{"formula": "SnSi3", "sg": "R-3m", "case": "on the lattice of GeSi3", "xc": "revTPSS", "electronic density of states near the Fermi level (within about 0.2 eV) [states/eV per atom]": 0.417, "Fermi velocity averaged over the Fermi surface [10⁵ m/s]": 9.462}
{"formula": "Fe1 O6 Ru1 Sb2", "sg": "Pmm2", "xc": "AM05", "remark": "doubtful", "electronic density of states near the Fermi level (within about 0.2 eV) [states/eV per atom]": 0.545, "spin polarization ratio near the Fermi energy [%]": -17.41, "largest single-site spin moment (m_max) [μB]": 3.520}
{"formula": "Cd2 Fe1 O6", "case": "2D form", "xc": "GGA-PBEsol", "remark": "doubtful: the run may have ended in a false, metastable or unconverged electronic or spin state", "electronic density of states near the Fermi level (within about 0.2 eV) [states/eV per atom]": 1.121, "spin polarization ratio near the Fermi energy [%]": 6.23, "largest single-site spin moment (m_max) [μB]": 2.279}
{"formula": "Cd1 Pb1 S1 Se1", "sg": "Pmm2", "xc": "GGA-PBE", "electronic density of states near the Fermi level (within about 0.2 eV) [states/eV per atom]": 0.049}
{"formula": "VNbCO", "sg": "R3m", "xc": "LDA", "electronic density of states near the Fermi level (within about 0.2 eV) [states/eV per atom]": 0.419, "Fermi velocity averaged over the Fermi surface [10⁵ m/s]": 4.718}
{"formula": "Au1 Fe1 O1 S1", "sg": "R3m", "case": "+2.4% (0001) biaxial strain", "xc": "r²SCAN", "remark": "doubtful: the average over energy may be far from the value at the Fermi level itself, and can even change the other way", "electronic density of states near the Fermi level (within about 0.2 eV) [states/eV per atom]": 0.460, "Fermi velocity averaged over the Fermi surface [10⁵ m/s]": 3.097, "spin polarization ratio near the Fermi energy [%]": -37.54}
{"formula": "Ca1 In2 Si2", "sg": "P4mm", "case": "+3% (001) biaxial strain", "xc": "PBE+D3", "electronic density of states near the Fermi level (within about 0.2 eV) [states/eV per atom]": 0.238, "E(ε) − E(0) [meV per atom]": 13.78, "direction-averaged in-plane stress σip (positive for tension) [GPa]": 2.512}
{"formula": "C1 Si4", "sg": "R-3m", "xc": "GGA-PBEsol", "electronic density of states near the Fermi level (within about 0.2 eV) [states/eV per atom]": 0.168}
{"formula": "C1 Cr1 Nb1 Si1", "sg": "R3m", "case": "-1.6% (0001) biaxial strain", "xc": "r²SCAN", "electronic density of states near the Fermi level (within about 0.2 eV) [states/eV per atom]": 0.412, "Fermi velocity averaged over the Fermi surface [10⁵ m/s]": 4.632, "spin polarization ratio near the Fermi energy [%]": -10.29, "largest single-site spin moment (m_max) [μB]": 2.045}
{"formula": "Mo1 Nb1", "sg": "Cmmm", "case": "[010], [100] shear strain component = +0.75%", "xc": "GGA-PBEsol", "electronic density of states near the Fermi level (within about 0.2 eV) [states/eV per atom]": 0.607, "Fermi velocity averaged over the Fermi surface [10⁵ m/s]": 7.871, "E(ε) − E(0) [meV per atom]": 0.157, "stress in shear [GPa]": 0.409}
{"formula": "TiTaN", "sg": "Cmmm", "case": "+3.6% shear strain between [100] and [001]", "xc": "GGA-PBEsol", "electronic density of states near the Fermi level (within about 0.2 eV) [states/eV per atom]": 0.551}
{"formula": "B4 Co2 Fe1 Ni1", "sg": "Amm2", "case": "ε = +2.4% along [001], all other strain components zero", "xc": "GGA-PBEsol", "electronic density of states near the Fermi level (within about 0.2 eV) [states/eV per atom]": 0.400, "spin polarization ratio near the Fermi energy [%]": 5.74, "largest single-site spin moment (m_max) [μB]": 0.491, "E(ε) − E(0) [meV per atom]": 7.308, "uniaxial tensile stress (negative in compression) [GPa]": 12.31}
{"formula": "HfTiVN3", "sg": "P3m1", "case": "+0.8% biaxial strain in the (10-10) plane", "xc": "MS2", "electronic density of states near the Fermi level (within about 0.2 eV) [states/eV per atom]": 0.487}
{"formula": "TaNbC2", "sg": "R-3m", "xc": "GGA-PBE", "electronic density of states near the Fermi level (within about 0.2 eV) [states/eV per atom]": 0.332, "Fermi velocity averaged over the Fermi surface [10⁵ m/s]": 7.526}
{"formula": "Ni1 Pd1", "sg": "R-3m", "case": "-2% (0001) biaxial strain", "xc": "WC", "electronic density of states near the Fermi level (within about 0.2 eV) [states/eV per atom]": 1.587, "Fermi velocity averaged over the Fermi surface [10⁵ m/s]": 2.944, "spin polarization ratio near the Fermi energy [%]": -76.42, "largest single-site spin moment (m_max) [μB]": 0.794, "E(ε) − E(0) [meV per atom]": 12.42, "direction-averaged in-plane stress σip (positive for tension) [GPa]": -8.820}
{"formula": "Au1 Pd1", "sg": "R-3m", "xc": "GGA-PBE", "remark": "doubtful", "electronic density of states near the Fermi level (within about 0.2 eV) [states/eV per atom]": 0.629}
{"formula": "Hf1 Zr1", "sg": "P-6m2", "case": "ε_biax = +2% in the (0001) plane, all other strains zero", "xc": "GGA-PBEsol", "electronic density of states near the Fermi level (within about 0.2 eV) [states/eV per atom]": 0.909, "Fermi velocity averaged over the Fermi surface [10⁵ m/s]": 3.100, "E(ε) − E(0) [meV per atom]": 12.38, "direction-averaged in-plane stress σip (positive for tension) [GPa]": 4.415}
{"formula": "NbSiC2", "sg": "P3m1", "xc": "GGA-PBE", "electronic density of states near the Fermi level (within about 0.2 eV) [states/eV per atom]": 0.246}
{"formula": "Ni1 Ru1", "sg": "Cmmm", "xc": "optB88-vdW", "electronic density of states near the Fermi level (within about 0.2 eV) [states/eV per atom]": 1.831, "Fermi velocity averaged over the Fermi surface [10⁵ m/s]": 2.797, "largest single-site spin moment (m_max) [μB]": 0.002}
{"formula": "Re1 Se3 Te1 Ti1", "sg": "P3m1", "case": "external pressure of 6 GPa", "xc": "r2SCAN+D3(BJ)", "electronic density of states near the Fermi level (within about 0.2 eV) [states/eV per atom]": 0.632}
{"formula": "C4 Nb1 Ta2 Ti1", "sg": "Cmmm", "case": "+0.8% (001) biaxial strain", "xc": "r²SCAN", "electronic density of states near the Fermi level (within about 0.2 eV) [states/eV per atom]": 0.306}
{"formula": "B1 C3 Co1 Sc3", "sg": "Cm", "case": "uniaxial [100] strain of -1.5%", "xc": "GGA-PBE", "electronic density of states near the Fermi level (within about 0.2 eV) [states/eV per atom]": 0.507, "E(ε) − E(0) [meV per atom]": 2.374, "uniaxial tensile stress (negative in compression) [GPa]": -3.904}
{"formula": "A15 triniobium aluminide", "xc": "r²SCAN", "electronic density of states near the Fermi level (within about 0.2 eV) [states/eV per atom]": 1.482}
{"formula": "Mg7Zr", "sg": "Fm-3m", "xc": "r2SCAN+rVV10", "remark": "doubtful", "electronic density of states near the Fermi level (within about 0.2 eV) [states/eV per atom]": 0.844}
{"formula": "Ga1 Nb1 P1", "sg": "P-62m", "xc": "GGA-PBEsol", "electronic density of states near the Fermi level (within about 0.2 eV) [states/eV per atom]": 0.505}
{"formula": "C1 Ge6 Sn1", "sg": "P3m1", "xc": "GGA-PBEsol", "electronic density of states near the Fermi level (within about 0.2 eV) [states/eV per atom]": 0.062}
{"formula": "As2 Ba1 Co1 Fe1", "sg": "I-4m2", "xc": "SCAN", "electronic density of states near the Fermi level (within about 0.2 eV) [states/eV per atom]": 0.466}
{"formula": "Ag1 Al1 Cu1", "sg": "P3m1", "case": "uniaxial [0001] strain of +2.4%", "xc": "GGA-PBE", "electronic density of states near the Fermi level (within about 0.2 eV) [states/eV per atom]": 0.308, "Fermi velocity averaged over the Fermi surface [10⁵ m/s]": 9.249}
{"formula": "Mo3 W1", "sg": "P4/mmm", "xc": "GGA-PBE", "electronic density of states near the Fermi level (within about 0.2 eV) [states/eV per atom]": 0.585, "Hill-averaged shear modulus GH [GPa]": 129.2, "modulus of elasticity (Hill average) [GPa]": 335.3, "C11 [GPa]": 441.7, "C12 [GPa]": 214.4, "C13 [GPa]": 170.6}
{"formula": "face-centered cubic elemental tantalum", "xc": "GGA-PBE", "electronic density of states near the Fermi level (within about 0.2 eV) [states/eV per atom]": 1.172, "Fermi velocity averaged over the Fermi surface [10⁵ m/s]": 5.830}
{"formula": "Hf2 N5 Nb2 Ti1", "sg": "Immm", "case": "ε_biax = +2.25% in the (010) plane, all other strains zero", "xc": "GGA-PBE", "electronic density of states near the Fermi level (within about 0.2 eV) [states/eV per atom]": 0.444, "E(ε) − E(0) [meV per atom]": 22.56, "direction-averaged in-plane stress σip (positive for tension) [GPa]": 13.69}
{"formula": "PtNiSe2", "sg": "R3m", "case": "on the lattice of PtNiTe2", "xc": "r2SCAN+rVV10", "electronic density of states near the Fermi level (within about 0.2 eV) [states/eV per atom]": 0.622, "Fermi velocity averaged over the Fermi surface [10⁵ m/s]": 4.611}